Calculated properties

defect chalcopyrite ZnGa2S4 [I-4] / DFT-r2SCAN / formation energy -0.89 eV/atom
BaMg2Ag9 [I41/amd] / DFT-r2SCAN / formation energy -0.13 eV/atom
Sc5Te6 [C2/m, #12] / r²SCAN+rVV10 / formation energy -1.41 eV/atom
FeSi-type OsSi [P2_13, #198] / DFT-r2SCAN / formation energy -0.37 eV/atom; vs measured: formation enthalpy = -65.2 kJ/mol (298 K)
Ba4Hf3O10 [I4/mmm, #139] / r²SCAN+rVV10 / formation energy -3.63 eV/atom
ZrVFe [Amm2, #38] / DFT-r2SCAN / formation energy -0.10 eV/atom
Pr24Mg7Al [P4/mmm, #123] / DFT-r2SCAN / formation energy -0.05 eV/atom
Mn2CoSn [Imm2, #44] / DFT-r2SCAN / formation energy -0.03 eV/atom
In2Se3 [P-3m1, #164] / r²SCAN+rVV10 / formation energy -0.65 eV/atom; vs measured: In2Se3 (phase not stated): formation enthalpy = -82.2 kcal/mol, or -0.713 eV/atom (298 K, combustion calorimetry)
Ag2CdSiTe4 [I-4, #82] / DFT-r2SCAN / formation energy -0.23 eV/atom
Ca2CrWO6 [P-1, #2] / r²SCAN+U / formation energy -2.77 eV/atom
Sr2Ge2Se5 [P2_1/c, #14] / DFT-r2SCAN / formation energy -1.24 eV/atom
Fe7Ga [I4/mmm, #139] / DFT-r2SCAN / formation energy -0.06 eV/atom
Sb2TeSe2 [R-3m] / r²SCAN+rVV10 / formation energy -0.19 eV/atom
Sc4GeS2 [Cmcm, #63] / r²SCAN+rVV10 / formation energy -1.56 eV/atom
TaSe5 [Cmcm, #63] / r²SCAN+D4 / formation energy -0.44 eV/atom
Na3SnF7 [Imma, #74] / r²SCAN+rVV10 / formation energy -2.90 eV/atom
BaSrTa2O7 [Immm, #71] / r²SCAN+rVV10 / formation energy -3.38 eV/atom
GaAl4Sb5 [R3m, #160] / DFT-r2SCAN / formation energy -0.26 eV/atom
Zr4N [Cmce, #64] / DFT-r2SCAN / formation energy -0.83 eV/atom
KMo3Se3 [P6_3/m, #176] / DFT-r2SCAN / formation energy -0.84 eV/atom
Ba2U2O7 [Imma] / DFT-HSE06 / formation energy -3.51 eV/atom; vs measured: Ba2U2O7 (phase not stated): formation enthalpy = -3740 kJ/mol (298.15 K, solution calorimetry)
Ca7TaSi4O17F [Pc] / DFT-r2SCAN / formation energy -3.37 eV/atom
LiCd2InS4 [Cm, #8] / DFT-HSE06 / formation energy -0.90 eV/atom